Simulation summary

## gaseous MoCl2Br, name: bromodichloromolybdenum
ωB97M-V//ωB97X-D3(BJ) results
Mo 4d contribution to the orbital occupied by the extra electron at the optimized anion geometry: 64 %
Cl 3p contribution to the orbital occupied by the extra electron at the optimized anion geometry: 20 %
Br 4p contribution to the orbital occupied by the extra electron at the optimized anion geometry: 11 %
added-electron orbital character not attributable to occupied free-atom shells (geometry-optimized anion): 4 %
root-mean-square (RMS) radius of the orbital occupied by the extra electron in the geometry-optimized anion: 1.8 Å

## gaseous MoOCl(OMe), name: chloro(methoxo)oxomolybdenum
ωB97M-V//ωB97X-D3(BJ) results
Mo 4d contribution to the orbital occupied by the extra electron at the optimized anion geometry: 70 %
Mo 5s contribution to the orbital occupied by the extra electron at the optimized anion geometry: 25 %
root-mean-square (RMS) radius of the orbital occupied by the extra electron in the geometry-optimized anion: 1.6 Å

## gaseous MoO2(OMe), name: methoxodioxomolybdenum
ωB97M-V//ωB97X-D3(BJ) results
Mo 4d contribution to the orbital occupied by the extra electron at the optimized anion geometry: 62 %
Mo 5s contribution to the orbital occupied by the extra electron at the optimized anion geometry: 26 %
O 2p contribution to the orbital occupied by the extra electron at the optimized anion geometry: 10 %
root-mean-square (RMS) radius of the orbital occupied by the extra electron in the geometry-optimized anion: 1.6 Å

## gaseous Mo(SiH3)F5, name: pentafluoro(silyl)molybdenum
ωB97M-V//ωB97X-D3(BJ) results
Mo 4d contribution to the orbital occupied by the extra electron at the optimized anion geometry: 70 %
F 2p contribution to the orbital occupied by the extra electron at the optimized anion geometry: 24 %
added-electron orbital character not attributable to occupied free-atom shells (geometry-optimized anion): 5 %
root-mean-square (RMS) radius of the orbital occupied by the extra electron in the geometry-optimized anion: 1.3 Å

## gaseous MoCl(OMe), name: chloro(methoxo)molybdenum
ωB97M-V//ωB97X-D3(BJ) results
Mo 4d contribution to the orbital occupied by the extra electron at the optimized anion geometry: 73 %
O 2p contribution to the orbital occupied by the extra electron at the optimized anion geometry: 15 %
Cl 3p contribution to the orbital occupied by the extra electron at the optimized anion geometry: 8 %
root-mean-square (RMS) radius of the orbital occupied by the extra electron in the geometry-optimized anion: 1.6 Å

## gaseous MoMeF2, name: difluoro(methyl)molybdenum
ωB97M-V//ωB97X-D3(BJ) results
Mo 4d contribution to the orbital occupied by the extra electron at the optimized anion geometry: 72 %
F 2p contribution to the orbital occupied by the extra electron at the optimized anion geometry: 12 %
Mo 5s contribution to the orbital occupied by the extra electron at the optimized anion geometry: 9 %
added-electron orbital character not attributable to occupied free-atom shells (geometry-optimized anion): 4 %
root-mean-square (RMS) radius of the orbital occupied by the extra electron in the geometry-optimized anion: 1.4 Å

## gaseous MoCp2(OH), name: bis(cyclopentadienyl)(hydroxo)molybdenum
ωB97M-V//ωB97X-D3(BJ) results
Mo 4d contribution to the orbital occupied by the extra electron at the optimized anion geometry: 65 %
C 2p contribution to the orbital occupied by the extra electron at the optimized anion geometry: 29 %
root-mean-square (RMS) radius of the orbital occupied by the extra electron in the geometry-optimized anion: 1.8 Å

## gaseous MoHF3, name: trifluorohydridomolybdenum
ωB97M-V//ωB97X-D3(BJ) results
Mo 4d contribution to the orbital occupied by the extra electron at the optimized anion geometry: 71 %
F 2p contribution to the orbital occupied by the extra electron at the optimized anion geometry: 16 %
H 1s contribution to the orbital occupied by the extra electron at the optimized anion geometry: 5 %
Mo 5s contribution to the orbital occupied by the extra electron at the optimized anion geometry: 4 %
root-mean-square (RMS) radius of the orbital occupied by the extra electron in the geometry-optimized anion: 1.4 Å

## gaseous MoO2HCl, name: chlorohydridodioxomolybdenum
ωB97M-V//ωB97X-D3(BJ) results
Mo 4d contribution to the orbital occupied by the extra electron at the optimized anion geometry: 66 %
O 2p contribution to the orbital occupied by the extra electron at the optimized anion geometry: 18 %
Cl 3p contribution to the orbital occupied by the extra electron at the optimized anion geometry: 10 %
added-electron orbital character not attributable to occupied free-atom shells (geometry-optimized anion): 5 %
root-mean-square (RMS) radius of the orbital occupied by the extra electron in the geometry-optimized anion: 1.5 Å

## gaseous MoMeCl2, name: dichloro(methyl)molybdenum
ωB97M-V//ωB97X-D3(BJ) results
Mo 4d contribution to the orbital occupied by the extra electron at the optimized anion geometry: 75 %
Cl 3p contribution to the orbital occupied by the extra electron at the optimized anion geometry: 18 %
root-mean-square (RMS) radius of the orbital occupied by the extra electron in the geometry-optimized anion: 1.6 Å

## gaseous MoO2ClI, name: chloroiododioxomolybdenum
ωB97M-V//ωB97X-D3(BJ) results
Mo 4d contribution to the orbital occupied by the extra electron at the optimized anion geometry: 59 %
O 2p contribution to the orbital occupied by the extra electron at the optimized anion geometry: 16 %
I 5p contribution to the orbital occupied by the extra electron at the optimized anion geometry: 10 %
Cl 3p contribution to the orbital occupied by the extra electron at the optimized anion geometry: 8 %
added-electron orbital character not attributable to occupied free-atom shells (geometry-optimized anion): 5 %
root-mean-square (RMS) radius of the orbital occupied by the extra electron in the geometry-optimized anion: 1.7 Å

## gaseous MoCl(CO), name: carbonylchloromolybdenum
ωB97M-V//ωB97X-D3(BJ) results
Mo 4d contribution to the orbital occupied by the extra electron at the optimized anion geometry: 46 %
C 2p contribution to the orbital occupied by the extra electron at the optimized anion geometry: 29 %
O 2p contribution to the orbital occupied by the extra electron at the optimized anion geometry: 19 %
root-mean-square (RMS) radius of the orbital occupied by the extra electron in the geometry-optimized anion: 1.7 Å

## gaseous MoCp(OMe), name: (cyclopentadienyl)(methoxo)molybdenum
ωB97M-V//ωB97X-D3(BJ) results
Mo 4d contribution to the orbital occupied by the extra electron at the optimized anion geometry: 52 %
Mo 5s contribution to the orbital occupied by the extra electron at the optimized anion geometry: 39 %
root-mean-square (RMS) radius of the orbital occupied by the extra electron in the geometry-optimized anion: 2.0 Å

## gaseous MoO2Cl2(NMe3), name: dichlorodioxo(trimethylamine)molybdenum
ωB97M-V//ωB97X-D3(BJ) results
Mo 4d contribution to the orbital occupied by the extra electron at the optimized anion geometry: 62 %
O 2p contribution to the orbital occupied by the extra electron at the optimized anion geometry: 20 %
Cl 3p contribution to the orbital occupied by the extra electron at the optimized anion geometry: 12 %
added-electron orbital character not attributable to occupied free-atom shells (geometry-optimized anion): 5 %
root-mean-square (RMS) radius of the orbital occupied by the extra electron in the geometry-optimized anion: 1.6 Å

## gaseous MoO2Br, name: bromodioxomolybdenum
ωB97M-V//ωB97X-D3(BJ) results
remark: a ground state's spin is unsure
Mo 4d contribution to the orbital occupied by the extra electron at the optimized anion geometry: 64 %
O 2p contribution to the orbital occupied by the extra electron at the optimized anion geometry: 20 %
Br 4p contribution to the orbital occupied by the extra electron at the optimized anion geometry: 10 %
added-electron orbital character not attributable to occupied free-atom shells (geometry-optimized anion): 6 %
root-mean-square (RMS) radius of the orbital occupied by the extra electron in the geometry-optimized anion: 1.6 Å

## gaseous MoCl3, name: molybdenum trichloride
ωB97M-V//ωB97X-D3(BJ) results
Mo 4d contribution to the orbital occupied by the extra electron at the optimized anion geometry: 65 %
Cl 3p contribution to the orbital occupied by the extra electron at the optimized anion geometry: 30 %
root-mean-square (RMS) radius of the orbital occupied by the extra electron in the geometry-optimized anion: 1.7 Å

## gaseous MoCl(NMe2), name: chloro(dimethylamido)molybdenum
ωB97M-V//ωB97X-D3(BJ) results
remark: a ground state's spin is unsure
Mo 4d contribution to the orbital occupied by the extra electron at the optimized anion geometry: 55 %
N 2p contribution to the orbital occupied by the extra electron at the optimized anion geometry: 29 %
H 1s contribution to the orbital occupied by the extra electron at the optimized anion geometry: 7 %
Cl 3p contribution to the orbital occupied by the extra electron at the optimized anion geometry: 5 %
root-mean-square (RMS) radius of the orbital occupied by the extra electron in the geometry-optimized anion: 1.9 Å

## gaseous MoFCl3, name: trichlorofluoromolybdenum
ωB97M-V//ωB97X-D3(BJ) results
Mo 4d contribution to the orbital occupied by the extra electron at the optimized anion geometry: 66 %
Cl 3p contribution to the orbital occupied by the extra electron at the optimized anion geometry: 26 %
root-mean-square (RMS) radius of the orbital occupied by the extra electron in the geometry-optimized anion: 1.7 Å